a learned potential, quasi-harmonic to first order, on a structure that the potential relaxed and DFT didn't run on SrYMgZr2N5 (No. 160) finished: mean linear thermal expansivity at 300 K calculated with a machine-learned force field (MLFF) = 9.2 ppm/K, mean α_L (ML potential, 300–1000 K) = 10.4 ppm/K, MLIP-predicted mode-averaged Gruneisen parameter at T = 300 K = 1.86, thermal pressure coefficient αK_T at 300 K (MLIP) = 4.63 MPa/K, linear thermal expansion coefficient along the a axis at 300 K from a machine-learning potential = 9.0 ppm/K, linear thermal expansion coefficient along the b axis at 300 K from a machine-learned potential = 9.0 ppm/K
a learned potential, quasi-harmonic to first order, on a structure that the potential relaxed and DFT didn't run on beta-Ge3N4 (P63/m) finished: mean linear thermal expansivity at 300 K calculated with a machine-learned force field (MLFF) = 1.3 ppm/K, mean α_L (ML potential, 300–1000 K) = 2.6 ppm/K, MLIP-predicted mode-averaged Gruneisen parameter at T = 300 K = 0.36, thermal pressure coefficient αK_T at 300 K (MLIP) = 0.79 MPa/K, linear thermal expansion coefficient along the a axis at 300 K from a machine-learning potential = 1.0 ppm/K, linear thermal expansion coefficient along the b axis at 300 K from a machine-learned potential = 1.0 ppm/K
a learned potential, quasi-harmonic to first order, on a structure that the potential relaxed and DFT didn't run on Ag2SnTe3 (No. 71) finished: mean linear thermal expansivity at 300 K calculated with a machine-learned force field (MLFF) = 22.1 ppm/K, MLIP-predicted mode-averaged Gruneisen parameter at T = 300 K = 2.61, thermal pressure coefficient αK_T at 300 K (MLIP) = 4.12 MPa/K, linear thermal expansion coefficient along the a axis at 300 K from a machine-learning potential = 21.0 ppm/K, linear thermal expansion coefficient along the b axis at 300 K from a machine-learned potential = 21.3 ppm/K, coefficient of linear thermal expansion parallel to c at 300 K (machine learning force field) = 24.1 ppm/K
a learned potential, quasi-harmonic to first order, on a structure that the potential relaxed and DFT didn't run on KSrGeNbO6 (No. 216) finished: mean linear thermal expansivity at 300 K calculated with a machine-learned force field (MLFF) = 7.4 ppm/K, mean α_L (ML potential, 300–1000 K) = 8.9 ppm/K, MLIP-predicted mode-averaged Gruneisen parameter at T = 300 K = 1.60, thermal pressure coefficient αK_T at 300 K (MLIP) = 4.42 MPa/K, linear thermal expansion coefficient along the a axis at 300 K from a machine-learning potential = 7.4 ppm/K, linear thermal expansion coefficient along the b axis at 300 K from a machine-learned potential = 7.4 ppm/K
a learned potential, quasi-harmonic to first order, on a structure that the potential relaxed and DFT didn't run on Ag3CuTeS (No. 4) finished: mean linear thermal expansivity at 300 K calculated with a machine-learned force field (MLFF) = 25.6 ppm/K, MLIP-predicted mode-averaged Gruneisen parameter at T = 300 K = 1.81, thermal pressure coefficient αK_T at 300 K (MLIP) = 3.69 MPa/K
a learned potential, quasi-harmonic to first order, on a structure that the potential relaxed and DFT didn't run on MgReN3 (No. 9) finished: mean linear thermal expansivity at 300 K calculated with a machine-learned force field (MLFF) = 0.7 ppm/K, mean α_L (ML potential, 300–1000 K) = 2.3 ppm/K, MLIP-predicted mode-averaged Gruneisen parameter at T = 300 K = 0.080, thermal pressure coefficient αK_T at 300 K (MLIP) = 0.14 MPa/K
a learned potential, quasi-harmonic to first order, on a structure that the potential relaxed and DFT didn't run on YNiZn4 (Cccm) finished: mean linear thermal expansivity at 300 K calculated with a machine-learned force field (MLFF) = 16.4 ppm/K, MLIP-predicted mode-averaged Gruneisen parameter at T = 300 K = 1.88, thermal pressure coefficient αK_T at 300 K (MLIP) = 4.62 MPa/K, linear thermal expansion coefficient along the a axis at 300 K from a machine-learning potential = 18.6 ppm/K, linear thermal expansion coefficient along the b axis at 300 K from a machine-learned potential = 17.6 ppm/K, coefficient of linear thermal expansion parallel to c at 300 K (machine learning force field) = 13.0 ppm/K